DFT results

CHC* → C2* + H* on Ru(0001) precovered with 11.8 F/nm² (1.02 nm² cell) was studied in RPBE//rev-vdW-DF2 (remark: not checked against measurements; the layer rearranges into a higher form than its reference, and a lower one may exist), where its reaction energy with each species adsorbed separately equals 1.80 eV.
CH$_{3}$C(O)O* → CH$_{2}$C(O)O* + H* on Ir(211) was studied in rev-vdW-DF2 (remark: not checked against measurements), where its reaction energy with each species adsorbed separately equals 0.27 eV.